{"formula": "amorphous Ge19Ga13Te68", "xc": "HSE", "remark": "a learned potential made the glass", "calculated Eg excluding tail states [eV]": 1.34}
{"formula": "amorphous Se-S-As-Ge (25.8 at.% S, 24 at.% As and 11.5 at.% Ge, balance Se)", "xc": "HSE", "remark": "a learned potential made the glass", "calculated Eg excluding tail states [eV]": 2.58}
{"formula": "a-Ge₀.₂₉Se₀.₄₅₄S₀.₂₅₆", "xc": "HSE", "remark": "a learned potential made the glass", "calculated Eg excluding tail states [eV]": 2.44}
{"formula": "amorphous Ge31.5As24Se44.5", "xc": "r²SCAN+D3", "remark": "a learned potential made the glass", "calculated Eg excluding tail states [eV]": 1.48}
{"formula": "a-Ge₀.₁₃Si₀.₂S₀.₆₇", "xc": "HSE", "remark": "a learned potential made the glass", "calculated Eg excluding tail states [eV]": 3.36}
{"formula": "a-Ge₀.₂As₀.₂₄S₀.₅₆", "xc": "HSE", "remark": "a learned potential made the glass", "calculated Eg excluding tail states [eV]": 2.74}
{"formula": "a-Ge₀.₄Si₀.₁₈S₀.₄₂", "xc": "HSE", "remark": "a learned potential made the glass", "calculated Eg excluding tail states [eV]": 1.91}
{"formula": "a-Ge₀.₂₉Sb₀.₁₅S₀.₅₆", "xc": "HSE", "remark": "a learned potential made the glass", "calculated Eg excluding tail states [eV]": 2.39}
{"formula": "amorphous As24Sb22Ga11.5Se42.5", "xc": "HSE", "remark": "a learned potential made the glass", "calculated Eg excluding tail states [eV]": 1.76}